crystal  space group  theory  remark  net magnetic moment [μB/atom]
PdAg2Sn4  C2/m  r2SCAN+rVV10  -  0.00
NdLu2Ni9  R-3m  r2SCAN  4f moments left out  0.16
Pd48SiP15  No. 8  r2SCAN  -  0.00
Rh7In  Fm-3m  r2SCAN  -  0.00
RbGdMo2O8 (rubidium gadolinium bis(molybdate))  No. 60  r2SCAN  the magnetic order is undecided  0.00
Hf4CO  No. 14  PBEsol  -  0.00
GeF2 (germanium difluoride)  No. 19  r2SCAN  -  0.00
Gd2NiRu3  No. 166  r2SCAN  -  2.26
LiAg23(PO4)8  No. 82  r2SCANh  -  0.00
Na2CaSi4  No. 166  r2SCAN  -  0.00
C6H4O4N2  No. 14  r2SCAN+rVV10  -  0.00
CaSnTe2  No. 166  r2SCAN  -  0.00
Rh2Pd13  No. 2  r2SCAN  -  0.57
ordered Mg0.25Hg0.75Te  No. 215  SCAN  -  0.00
Pb2Bi2S5  Pnma  r2SCAN+rVV10  -  0.00
Cs2MgBr4  No. 62  r2SCAN  -  0.00
Ba3Ru2O9  No. 166  r2SCAN  -  0.00
Cu2CdGeTeS3  No. 8  r2SCAN  -  0.00
Mg8Hg8Cd15ZnSe32  P-4  HSEsol  -  0.00
Nb6GeSb  No. 200  r2SCAN  -  0.00
BaCu2SnSe4 (CBTSe)  No. 40  r2SCAN+rVV10  -  0.00
Fe2IrGa  F-43m  r2SCAN+rVV10  -  1.44
Pd2BiPo  No. 187  r2SCAN+rVV10  -  0.00
Sr3Cu20Sb11  No. 216  r2SCAN  -  0.00